amorphous phase of In-Ga-Zn-O with 4:1:1 cation stoichiometry, In atom (with a share of the trapped electrons; neighbours O at 2.12, 2.20, 2.28 and 2.36 Å; nearest metal In at 3.16 Å; 1.87 Å from the defect) at an O vacancy holding one H (charge -1; as H on metal; the missing O was bonded to 4 In; nearest metals In at 1.9 Å, In at 1.9 Å, In at 2.2 Å, In at 2.7 Å and In at 3.9 Å); HSE06 on r2SCAN geometries (remark: such values missed their lab check, which had only other elements; a learned potential made the glass; it may ionize in a larger cell; metals trap two of the electrons, and in HSE06 such forms are almost never as stable as charge +1); quadrupole coupling C_Q of ¹¹⁵In: -260 MHz; field-gradient asymmetry η: 0.66
AlN(0001) (0.75 ML OH and 0.25 ML H2O filling the Al top sites) + 4.0 HF adsorbed per nm², 1.00 nm² cell; HSE06//r2SCAN+rVV10 (remark: a rebuilt layer, which a real surface needn't reach; the polar slab has an unscreened field; the starting surface has a lower form); shift of the vacuum level from the unmodified surface (against the potential deep in the slab): 0.76 eV
zinc-blende AlP in F-43m, no. 216, hydrogen interstitial (H_i), charge -1, no free-carrier scattering, 1e20 defects/cm³; HSE06 (partly with r2SCAN force constants) + T-matrix and Boltzmann transport (remark: the same calculation in r2SCAN missed its lab check on dopants that give free carriers; the defect's scattering is probably a little low; rough, as an atom is too loosely held to be harmonic); lattice thermal conductivity at 300 K (with only the defect's force-constant change, as if it had no mass): 45.2 W/(m K)
fcc Cu(111) / 1 atomic plane of rock-salt TiN(001) / fcc Cu(111) junction, listed from the bottom up, matched at 5:3:5 surface cells, strained by up to 2.3%, each crystal's close-packed rows turned from the last one's by 14° then 14°, the two leads aligned; r2SCAN (remark: this method missed its lab check; an idealized interface); work of adhesion (between the lower Cu and the TiN): 1.67 J/m²
Y dissolved interstitially in a-SiCN:H with 21% H, charge +3, Fermi level at mid-gap, mean over cells' lowest sites; PBEsol on r2SCAN geometries (remark: not checked against measurements; the glass is a bond-switching model; the guest binds to a flaw of the glass in some cells; the glass settled further in some cells); solution energy (against bulk Y): -0.39 eV; solution energy (against a free Y atom): -5.00 eV
surface reaction SiH2Cl2* → SiH2Cl* + Cl* on silicon-terminated NbSi2(10-12) precovered with 3.9 N(CH3)2/nm², 1.53 nm² cell; RPBE//rev-vdW-DF2 (remark: the surface itself rearranges; the barrier may be far too high, as the path may not begin at the reactant's lowest pose; the layer rearranges into a higher form than its reference, and a lower one may exist; getting through the layer probably has a higher barrier; the saddle is mainly another motion than the bond's breaking; further bonds break past the saddle); reverse activation barrier from the separately adsorbed products: 0.91 eV
gaseous W(GeH2Cl)Cl4; ωB97M-V//ωB97X-D3(BJ); ground-state spin multiplicity: 2
Ar diffusion along the coincidence interface of Ru(0001) with Ti-terminated TiN(111), matched at 16:13 surface cells, rotated by 13.9°, TiN strained by 0.3% and 0.3%; PBEsol (remark: the same calculation in r2SCAN missed its lab check; an idealized interface); segregation energy from its most stable site in bulk Ru (negative if bound): -1.81 eV